Formula  Symmetry  Case  measured  Theory  Remark  Result
amorphous In-Ga-Zn oxide (In:Ga:Zn = 5:1:3)  -  Ga atom (with a share of the trapped electrons; neighbours O at 1.93, 1.95, 2.05 and 2.12 Å; nearest metal Zn at 2.66 Å; 1.61 Å from the defect) at an O vacancy (charge 0; the missing O was bonded to 1 Ga and 2 Zn; nearest metals Ga at 1.6 Å, Zn at 1.7 Å, Zn at 1.7 Å, Zn at 3.0 Å and Zn at 3.2 Å)  -  r²SCAN  such values missed their lab check; a learned potential made the glass  ⁷¹Ga quadrupolar coupling constant C_Q -12.3 MHz; η (EFG) 0.29
a-In-Zn-O (cation ratio In:Zn = 1:2)  -  O atom (bonded to 1 In and 2 Zn; 2.53 Å from the defect) at an O vacancy holding two H (charge 0; as two H on metals; the missing O was bonded to 4 In; nearest metals In at 2.3 Å, In at 2.6 Å, In at 2.6 Å, In at 2.8 Å and Zn at 3.0 Å)  -  r²SCAN  such values missed their lab check; a learned potential made the glass  ¹⁷O NMR quadrupolar coupling parameter C_Q 4.17 MHz; η (EFG) 0.47
the aqueous cleavage of the Si-F bond of Si(OH)3-F by water (helped by NH3)  -  3 further explicit waters, etchant at 1 mol/L, associative path  -  ωB97M-V/SMD//B3LYP-D4  this method missed its lab check  gas-phase electronic energy component of the Gibbs free energy of activation at 25 °C -19.0 kJ mol⁻¹; continuum solvation correction ΔΔG_solv to the free-energy barrier at 25 °C -15.0 kJ mol⁻¹; zero-point energy contribution to the Gibbs free energy of activation at 25 °C 14.1 kJ mol⁻¹; thermal enthalpy contribution to the Gibbs free energy of activation at 25 °C -3.5 kJ mol⁻¹; activation entropy term −TΔS‡ at 25 °C 59.9 kJ mol⁻¹
unimolecular decomposition of CF3CHFCHF2(g) to CHF2CFCF3(g) and H(g)  -  parent molecule: 1,1,1,2,3,3-hexafluoropropane  -  B2GP-PLYP-D3(BJ)//ωB97X-D3(BJ)  not checked against measurements  bond dissociation energy at 0 K 4.23 eV
titanium  P63/mmc  -  Ti (α (hcp), P63/mmc): cohesive energy 4.85 eV per atom  PBEsol  -  cohesive energy 5.82 eV per atom
elementary step CH2C(CH2)O* + * → CH2C(CH)O* + H* on Ru(10-15)  -  -  -  r2SCAN+rVV10//rev-vdW-DF2  the same calculation in rev-vdW-DF2 missed its lab check  transition-state energy relative to the adsorbed reactant 0.57 eV
clean (111) surface of rhodium  -  Zr atom (bonded to 4 Cl, and to 4 Rh of the surface) of intact adsorbed ZrCl4, surface coverage 1.01 nm⁻²  -  r2SCAN on r2SCAN+rVV10 geometries  -  Bader atomic charge q(Zr) in the electronic ground state 2.01 e; final-state partial charge on Zr from Bader analysis, including the charge of the core hole 1.73 e; change in adsorbate Bader electron population from the ground state to the core-hole state (overestimates electron transfer) 1.11
bixbyite indium oxide  Ia-3  Mo_{In}-O_{i}, C1 geometry, q = +3  -  RPBE at r2SCAN's lattice  the defect has a further local mode, which wasn't calculated  O-O bond distance at the defect site 1.457 Å
gallium nitride  -  Al_{Ga}-H_{i}, charge -1, Cs symmetry, local vibrational mode: the highest of 6  -  PBEsol at r2SCAN's lattice  -  harmonic frequency 1490 1/cm
gaseous VBr4  -  name: vanadium tetrabromide  -  binary-encounter-Bethe (BEB) theory on Hartree-Fock orbitals with an ωB97M-V threshold  not checked against measurements; its ionization threshold is unsure; Hartree-Fock's electronic state may differ from DFT's  maximum total electron-impact ionization cross section 18.0 Å²; E(σ_max) for electron-impact ionization 66 eV
Si2N2O with an amorphous structure  -  one H2O molecule, diffusion bottleneck of a single cell, in an Si6N3O3 ring, centered 1.4 Å from the closest atom of the guest-free glass, closest contact d(H–O) = 1.47 Å  -  transition-state theory on r2SCAN+rVV10  not checked against measurements; a learned potential made the glass; may hold only below about 10^2 Pa; for the intact gas, which may also react with the glass; uncertain by an order of magnitude or more; a real film may be far more permeable  decadic logarithm of the gas permeability coefficient in mol·m⁻¹·s⁻¹·Pa⁻¹ for that cell at infinite dilution and 25 °C -92.5
a-BN with sp² hybridization  -  one NH3 molecule, single-cell bottleneck in a ring containing 9 boron and 9 nitrogen atoms, center-to-nearest-atom distance 2.48 Å in the pristine glass, closest approach 1.96 Å between H and N  -  rev-vdW-DF2 on r2SCAN+rVV10 geometries  not checked against measurements; the glass is a bond-switching model; for the intact gas, which may also react with the glass; the barrier is only a lower bound for its path; one of the path's saddles is unconfirmed, so the barrier may be too low; a lower path may be missing; counted from a lower form of the glass  activation energy for diffusion, from the most stable site to the top of the easiest path through the glass 3.71 eV
m-hafnium oxide  -  C_{O}-S_{O}, charge 0, on the O site with 3 Hf at 2.04 to 2.14 Å and the O site with 4 Hf at 2.14 to 2.25 Å, atom: S with 1 C at 1.82 Å and 6 Hf at 2.51 to 3.04 Å, part of the defect  -  r2SCAN ΔSCF  such values missed their lab check, which had only other elements  S 2p core-level binding energy shift relative to substitutional S on the O site in charge state 0 1.63 eV; S 2p initial-state CLS vs. S_O (q = 0) 1.76 eV; final-state contribution to the S 2p core-level shift relative to S on the O site in charge state 0 -0.13 eV
Al7BN8  Cm  Be_{B} center, ordered phase of the alloy  -  r2SCAN with HSE06 band edges  a further charge may be stable; this method missed its lab check  highest stable defect charge state 0.00 e; minimum stable charge q_min -1 e
gas-phase ion-pair formation e⁻ + Si(OH)(OMe)3 → Si(OMe)3⁺ + OH⁻ + e⁻  -  -  -  PBE0-D3(BJ)//ωB97X-D3(BJ)  not checked against measurements  thermodynamic energy threshold E_thr at 0 K 10.23 eV
gas-phase dissociative ionization e⁻ + IrCp(CO)(py) → Ir(CO)(py)⁺ + Cp + 2 e⁻  -  py: pyridine  -  PBE0-D3(BJ)//ωB97X-D3(BJ)  not checked against measurements  thermodynamic energy threshold E_thr at 0 K 10.13 eV
stack of MoSe2, MoSe2 and WSe2 (bottom to top) in AbA BaB CbC stacking  -  bottom-up stacking notation, uppercase anions, strained into a commensurate 1×1 cell  -  optB86b-vdW  not checked against measurements  valence-band maximum (VBM) vs. vacuum above the slab -5.140 eV; vacuum-aligned CBM (top-side vacuum reference) -4.081 eV
a-InGaZnO (In:Ga:Zn = 2:1:3)  -  Zn atom (neighbours O at 1.89, 1.95, 2.05 and 2.13 Å; nearest metal Ga at 2.75 Å; 2.56 Å from the defect) at interstitial H (charge 0; as H on metal; nearest metals Zn at 1.8 Å, Zn at 1.9 Å, Zn at 2.6 Å, Ga at 2.6 Å and Zn at 3.0 Å)  -  r²SCAN  a learned potential made the glass; the structure isn't a minimum in HSE06; the isotropic part lacks core polarization; this form is never the stable one in HSE06  isotropic part of the ⁶⁷Zn hyperfine interaction -8.3 MHz; ⁶⁷Zn HFC tensor principal value of least magnitude -8.2 MHz; principal value of A(⁶⁷Zn) with the second-largest magnitude -8.3 MHz; largest-magnitude principal value of the ⁶⁷Zn hyperfine tensor -8.4 MHz
a-InGaZnO4 (low density, 5.24 g/cc)  -  In atom (bonded to 5 O; 3.99 Å from the defect) at an O vacancy holding two H (charge +2; as one H on metal and a hydroxyl; the missing O was bonded to 2 In and 2 Zn; nearest metals Zn at 1.9 Å, Zn at 2.0 Å, In at 2.3 Å, In at 2.7 Å and Ga at 3.5 Å)  -  LAK on r2SCAN geometries  such values missed their lab check, which had only other elements; a learned potential made the glass  ¹¹⁵In NQCC (C_Q) 276 MHz
fluorine-exchanged hydroxylated α-Al2O3(0001) (15.3 bridging OH nm⁻², 15.3 nm⁻² of them replaced by F)  -  removal of one surface atom as AlF3(g), 1.37 nm^2 surface supercell  -  rev-vdW-DF2//r2SCAN+rVV10  not checked against measurements; an upper bound  removal energy at the easiest site found, with any ligands taken from the surface 3.89 eV
gaseous Ir(OMe)2⁻  -  triplet, anion of: dimethoxoiridium  -  r2SCAN-D4//ωB97X-D3(BJ)  the singlet is spin-contaminated, so the true gap is probably about twice this  ΔE(triplet → singlet) excluding zero-point energy 0.17 eV
gas-phase reaction of Ru(CH2CHCHCH2)(CO)2 with SiH2Cl2 giving the oxidative-addition product Ru(CH2CHCHCH2)(SiH2Cl)Cl(CO)2  -  -  -  ωB97M-V//ωB97X-D3(BJ)  -  Eckart transmission coefficient for the highest-energy transition state at 100 °C 1; Eckart transmission coefficient for the highest-energy transition state at 200 °C 1; Eckart transmission coefficient for the highest-energy transition state at 300 °C 1; Eckart transmission coefficient for the highest-energy transition state at 400 °C 1
a-In-Zn-O (cation ratio In:Zn = 1:3)  -  In atom (bonded to 6 O; 2.53 Å from the defect) at interstitial H (charge +1; as a hydroxyl; nearest metals Zn at 2.4 Å, Zn at 2.4 Å, Zn at 2.4 Å, In at 2.5 Å and In at 2.7 Å)  -  r²SCAN  not checked against measurements; a learned potential made the glass; without the cell's charged background, about 0.2 eV higher per unit of positive charge; with the core hole its sign may differ  initial-state indium 1s core-electron binding energy minus its mean value in the film without defects 0.17 eV; initial-state ΔBE(In 1s) vs. the same atom without the defect 0.11 eV
gas-phase reaction Rh(Me-amd)(CO)2 → Rh(Me-amd)(CO) + CO  -  Me-amd: N,N'-dimethylacetamidinate  -  r2SCAN-D4//PBE0-D3(BJ)  not checked against measurements  reaction enthalpy at 298 K 243.0 kJ mol⁻¹
β-silicon nitride  -  Ta_{Si} center, N↑ − N↓ equivalent to 0 μB at q = -1 and 1 μB at q = -2  -  r2SCAN + one-dimensional multiphonon theory with HSE06 coupling  the spin is unsure; other routes probably dominate; such values missed their lab check badly, and real capture can be far faster  direct nonradiative multiphonon electron capture cross section at T = 300 K, initial charge state -1 2.2e-20 cm²
Cu2O(100) slab with 5.6 bridge-bonded OH per nm² (native Cu oxide model)  -  H2 adsorbed, simulation cell cross-section 1.43 nm²  -  transition-state theory on optB88-vdW//r2SCAN+rVV10  not checked against measurements  Arrhenius activation energy of molecular desorption at 250 °C 0.00 eV; log10 of the molecular desorption rate constant in s⁻¹ at 150 °C 12.2; log10 of the molecular desorption rate constant in s⁻¹ at 250 °C 12.2; log10 of the molecular desorption rate constant in s⁻¹ at 350 °C 12.2; log10 of the molecular desorption rate constant in s⁻¹ at 450 °C 12.2
Cl substituting for Co at the Σ5 (310)[001] symmetric tilt grain boundary in fluorite CoSi2  -  number of solute atoms per unit GB area = 1.12 nm⁻²  -  LAK + Landauer transport  the same calculation in r2SCAN missed its lab check on pure metals' clean boundaries; a lower structure may exist; may not be converged  solute-induced increase in specific grain boundary resistance 0.020 fΩ m²; Sharvin-corrected specific resistance 2.49 fΩ m²; average electron reflection coefficient 66.2 %; Landauer conductance divided by cross-sectional area 0.2660 ×10¹⁵ S/m²
silicon  -  Sc_{Si} center, overall spin moment 0 μB when the defect charge is +1, 1 μB when it is 0, metastable arrangement when it is +1  -  HISS  such values missed their lab check  effective phonon energy ħΩ in charge state +1, along the +1/0 configuration coordinate 14 meV; Franck–Condon shift d_FC in charge state 0, from the geometry of charge state +1 0.21 eV; Huang–Rhys factor S for relaxation in charge state 0 from the geometry of charge state +1 14; effective phonon energy ħΩ in charge state 0, along the +1/0 configuration coordinate 15 meV; luminescence band width at 0 K for capture of an electron by the defect with charge +1 0.06 eV
gas-phase dissociative electron attachment e⁻ + SiH3(CH2Ph) → SiH2(CH2Ph) + H⁻  -  -  -  PBE0-D3(BJ)//ωB97X-D3(BJ)  not checked against measurements  thermodynamic energy threshold E_thr at 0 K 3.12 eV
dangling bond on a silicon atom with two Si and one O nearest neighbors, in the vicinity of the interface of the Si(001)/SiO2/HfO2 stack  -  0.6 Å into the Si from interface 1, the upper (001) face of Si against SiO2, total charge 0, reaction: Si-H + NH3 → Si-NH2 + H2  -  r2SCAN+rVV10  one path at one site in one model; an end point may not be fully relaxed; not checked against measurements  relative energy of the initial configuration (zero: neutral passivated defect alone + gaseous NH3) 0.15 eV; relative energy of the transition structure (zero: neutral passivated defect alone + gaseous NH3) 1.53 eV; product-state energy referenced to the isolated neutral passivated defect and gaseous NH3 0.07 eV
lithium tantalate  R3c  structure type LiNbO3, shear plane (0001), shear direction [-1100], other σ_ij = 0  -  r²SCAN  past the first instability in r2SCAN  lowest vibrational frequency of a small supercell strained 17.5% in shear (rigid translations removed, imaginary shown as negative) 2.34 THz
Al2NiSc  Cmcm  (010) single crystal, in-plane transport perpendicular to [100], fully diffuse surface scattering (p = 0)  -  r2SCAN + a Boltzmann size-effect model  not checked against measurements; its bulk resistivity comes from a calculation that missed its lab check  resistivity of a 5 nm wide square wire at 295 K 69.1 μΩ-cm; resistivity of a 10 nm wide square wire at 295 K 47.6 μΩ-cm; resistivity of a 20 nm wide square wire at 295 K 36.1 μΩ-cm